Computed values

Q: What does r²SCAN+rVV10 give for ZrCp(NMe2)3 adsorbed on Si(100)-(2×1), with one Cl on each dimer atom (coverage 0.85 per nm², intact) (remark: the gap nearly closes, so it's sensitive to the cell and method)?
A: The surface deformation energy is 0.00 eV, the energy cost of distorting the adsorbate from its free geometry to its adsorbed geometry is 0.02 eV, the ΔE_int of the deformed adsorbate and slab is -0.62 eV and the nonlocal correlation contribution to the adsorption energy (dispersion) is -0.48 eV.

Q: What does r2SCAN give for the hcp Ru(0001) / Pmmn Cu3Al(100) junction (bottom → top, 4:1 surface cells, ε_max = 2.6%, close-packed rows ∥) (remark: this method missed its lab check; an idealized interface)?
A: The interfacial work of adhesion, Cu₃Al overlayer on Ru is 3.95 J m-2.

Task: estimate the r²SCAN+rVV10//rev-vdW-DF2 result for CHCHCHCC* decomposition to CHCHCH* + C2* on an Si-terminated PtSi(011) slab with axes labelled so that b < a < c (remark: not checked against measurements; the surface itself rearranges).
Answer: energy of reaction with all species adsorbed separately 0.97 eV

Task: estimate the B3LYP-D4/C-PCM result for Si(CH₂SiH₃)F₂-CH₂SiH₃(aq) (starting structure, before any attack on the bond at the dash).
Answer: Si(central)–C(leaving) bond length 1.836 angstrom

Task: estimate the LDA result for perovskite SrTiO₃:Ba (3 Ba_Sr per 4 f.u.) (lowest arrangement found, (001) film clamped to the lattice of SrRuO3, space group P4mm, pseudocubic axes a ≤ b) (remark: the same calculation in PBEsol on the r2SCAN+rVV10 structure missed its lab check; for one orientation of the dopants).
Answer: ε∞ along a 6.45, ε∞ along b 6.45 and electronic (ion-clamped) permittivity along c 5.80

Q: What does r²SCAN+rVV10 give for a slab model of the orthorhombic Pca21 ZrO₂ (111) surface (free-standing, 5 cation layers) (polarization along c, 1 OH⁻ adsorbed on the positive surface and 1 H⁺ on the negative surface per 46 Å² cell) (remark: not checked against measurements)?
A: The average Bader charge on the cations of cation plane 1, counting from the surface with positive polarization charge is 2.65 e, the average Bader charge on the cations of cation plane 2, counting from the surface with positive polarization charge is 2.68 e, the average Bader charge on the cations of cation plane 3, counting from the surface with positive polarization charge is 2.68 e, the average Bader charge on the cations of cation plane 4, counting from the surface with positive polarization charge is 2.68 e and the average Bader charge on the cations of cation plane 5, counting from the surface with positive polarization charge is 2.65 e.

Q: What does HSE06 on r²SCAN geometries give for the recoil ejection of SiCl from the surface of dimerized Si₀.₅Ge₀.₅(100) (2×1) with one Cl adsorbed on every dimer atom (whole SiCl group kicked along the outward surface normal, 3 Si–Ge bonds to the surface, group's Si atom 2.03 Å below the topmost atom, 1.22 nm² cell, 0 K) (remark: not checked against measurements)?
A: The E_removal (neutral SiCl to infinite separation, unrelaxed) is 5.65 eV.

Task: estimate the DD-RSH-CAM result for Cu on the Cd site in zinc-blende cadmium telluride in F4̄3m (remark: spin-orbit coupling matters here, and is left out; less sure for a partly filled d or f shell; this method missed its lab check).
Answer: trap level Et − Ev (0/−) 0.76 eV and trap depth Ec − Et (0/−) 1.21 eV
Experimentally, CdTe (F-43m) has a defect level above the valence band of 0.15 eV (for Cu, acceptor, photoluminescence).

Q: What does HSE06 on r²SCAN geometries give for a Ga atom (bonded to 4 O; 3.38 Å from the defect) at an O vacancy holding one H (charge +1; as H on metal; the missing O was bonded to 3 In; nearest metals In at 2.0 Å, In at 2.2 Å, In at 2.5 Å, Ga at 3.4 Å and In at 3.4 Å) in indium gallium oxide (amorphous, 1 In per 1 Ga) (remark: such values missed their lab check; a learned potential made the glass)?
A: The ⁷¹Ga QCC (C_Q) is 22.6 MHz.

Q: What does PBEsol on HSE06 geometries give for Ga on the Si site neighboring N on the O site in α-quartz silica (q = +1, S = 1/2, approximately C1 symmetry)?
A: The N↑ − N↓ summed over all Ga atoms is 0.00 electrons, the N↑ − N↓ summed over all N atoms is 0.61 electrons, the N↑ − N↓ summed over all O atoms is 0.37 electrons and the N↑ − N↓ summed over all Si atoms is 0.02 electrons.

Q: What does r2SCAN give for Ge-doped 3C-SiC (F-43m) with 3.7% of the Si sites substituted (1.8×10²¹ cm⁻³) (neutral dopants in a periodic supercell, undoped r2SCAN lattice parameters, without SOC) (remark: not checked against measurements)?
A: The doped-to-undoped conduction band velocity ratio at the filling level for one electron per dopant, corrected for supercell band folding is 1, the Bloch character of the unfolded conduction band at the filling level for one electron per dopant atom is 99 %, the Ge-derived fraction of the conduction band (CB) at the nominal Fermi level for one electron per impurity is 2.7 % and the pre-doping CB weight on the replaced atom at EF for 1 e⁻ per dopant is 2.6 %.

Task: estimate the r2SCAN result for interfacial Si in the Ru(0001)/Ti-TiN(111) coincidence interface (Ti-terminated TiN) (interfacial solute density of one atom per 1.01 nm², 16:13 surface cells in coincidence at 13.9°, TiN side strained by 0.3% and 0.3%) (remark: not checked against measurements; an idealized interface, with no sites tried inside the TiN; the conductor would break within itself first).
Answer: fracture-surface segregation energy of a solute from a substitutional site in bulk Ru to the TiN fracture surface, negative if bound 0.08 eV

Q: What does r²SCAN+rVV10 give for one Pd atom on a free-standing octahedral (1T) SnS₂ monolayer missing one S atom from its upper face (adatom site after deposition from below) (remark: this method missed its lab check)?
A: The z coordinate relative to the sheet's mid-plane is -1.94 angstrom.

Task: estimate the ωB97M-V/C-PCM//B3LYP-D4 result for the aqueous cleavage of the Si-N bond of Si(OH)3-NH2 (a cluster model of silicon nitride) by acid hydrolysis with H3O⁺ (6 further explicit waters, etchant at 1 mol/L, an alternative to the lowest path found, associative path) (remark: this method missed its lab check; ωB97M-V's Si-N barriers are far below those from measured etch rates).
Answer: ΔG‡(25 °C, largest rise from reactants or any earlier minimum) 33.1 kJ/mol

Q: What does transition-state theory on rev-vdW-DF2//r²SCAN+rVV10 give for bis(ethylcyclopentadienyl)ruthenium adsorbed on amorphous Si₃N₄ with surface densities of 4.3 NH₂ and 4.3 NH per nm² (lateral cell area 1.16 nm², under 10 Pa of gas) (remark: not checked against measurements; crowded by its periodic images; one patch of a glass that a learned potential made; the slab has a lower form)?
A: The log10 θeq of the intact molecule at 250 °C, neglecting reactions is -6.8.

Task: estimate the PW6B95-D3(BJ)//ωB97X-D3(BJ) result for the gas-phase reaction Ru(cyclo[CHCHCHCHN])(EtCp) + Si(OH)(OSiH3)3 → Ru(EtCp)(OH) + Si(OSiH3)3(cyclo[NCHCHCHCH]) (second reactant: a molecular model of a lone silanol; surface modeled: silica) (remark: not checked against measurements; the saddle lies below the separated products).
Answer: activation enthalpy at 298 K relative to the separated reactants on the singlet surface 58.9 kJ/mol

Task: estimate the harmonic transition-state theory on rev-vdW-DF2 result for the reaction Co(tmeda)Cl* → CoCl* + tmeda* on Co/Si-terminated CoSi(100) precovered with 15.4 Si per nm² (1.56 nm² cell, tmeda: tetramethylethylenediamine) (remark: this method missed its lab check on clean surfaces' barriers; the surface itself rearranges; an adsorbed state may be short-lived; the saddle has no imaginary mode on a rigid slab; the layer is metastable; a lower path, on which other bonds change too, may exist; DFT didn't follow the whole path; the saddle is mainly another motion than the bond's breaking).
Answer: lg(k_fwd/s⁻¹) at 200 °C 3.0, lg(k_fwd/s⁻¹) at 300 °C 5.0 and lg(k_fwd/s⁻¹) at 400 °C 6.5

Task: estimate the r²SCAN+rVV10 result for the reaction Ru(C6H6)(chd) → C12H13Ru* + H* (by C-H scission; Ru(C6H6)(chd) = (benzene)(1,3-cyclohexadiene)ruthenium) on bare W(110) slab (lateral cell area: 1.13 nm²).
Answer: net Bader charge of the reacting W atom at the TS 0.49 e, net Bader charge of the reacting C atom at the TS -0.41 e and net Bader charge of the reacting H atom at the TS -0.19 e

Task: estimate the PBE0-D3(BJ)//ωB97X-D3(BJ) result for the gas-phase dissociative ionization e⁻ + AlH2(NHMe) → AlH2 + NHMe⁺ (rearranged) + 2 e⁻ (remark: not checked against measurements).
Answer: thermochemical onset at 0 K 10.21 eV

Q: What does LAK on r²SCAN geometries give for a Zn atom (bonded to 5 O; 3.22 Å from the defect) at an O vacancy holding one H (charge +1; as H on metal; the missing O was bonded to 2 Ga and 1 Zn; nearest metals Ga at 1.8 Å, Zn at 2.0 Å, Ga at 2.8 Å, Zn at 3.2 Å and In at 3.3 Å) in non-crystalline InGaZnO₄ (remark: such values missed their lab check; a learned potential made the glass)?
A: The ⁶⁷Zn NQCC (C_Q) is -22.6 MHz.

Task: estimate the transition-state theory with Eckart tunneling on PW6B95-D3(BJ)//ωB97X-D3(BJ) result for the gas-phase reaction CH3CH2OH + Si(NH2)(OSiH3)3 → NH3 + Si(OSiH3)3(OCH2CH3) (second reactant: a molecular model of an amino group on oxide; surface modeled: silicon oxynitride) (remark: not checked against measurements).
Answer: log10 k_HPL at 100 °C (k in cm³/molecule/s) -25.3, log10 k_HPL at 200 °C (k in cm³/molecule/s) -23.6, log10 k_HPL at 300 °C (k in cm³/molecule/s) -22.4 and log10 k_HPL at 400 °C (k in cm³/molecule/s) -21.5

Task: estimate the vdW-DF2 result for atomic oxygen adsorbed on the clean (100) facet of Ni (at an adsorbate coverage of 1.04 per square nanometre) (remark: the same calculation in r2SCAN+rVV10 missed its lab check).
Answer: electronic adsorption energy ΔE_ads, exothermic negative -5.23 eV and adsorption energy using one-half the total energy of free O₂ as the zero -2.53 eV

Task: estimate the PBE0-D3(BJ)/SMD//B3LYP-D4 with 12 explicit outer waters result for the reaction [Ru(H₂O)₆]²⁺ + CH₂N₅⁻ ⇌ [Ru(CH₂N₅)(H₂O)₅]⁺ + H₂O in aqueous solution (ligand, in any protonation state: 5-aminotetrazolate) (remark: the same calculation in ωB97M-V/SMD missed its lab check; the method's mean absolute error on like measurements is 2.2 log units; a structure keeps a stray imaginary mode).
Answer: binding constant expressed as log10 K at 25 °C 12.7

Q: What does transition-state theory on ωB97M(2)//PBE0-D3(BJ) with Lindemann falloff give for the gas-phase reaction Zr(N(CH3)2)4 → ZrH(N(CH3)2)3 + CH3NCH2 (remark: the same calculation in ωB97M-V missed its lab check on main-group rates; the saddle lies below the separated products)?
A: The base-10 logarithm of the reaction rate constant in s⁻¹ at 300 °C in N₂ at 100 Pa is -3.1.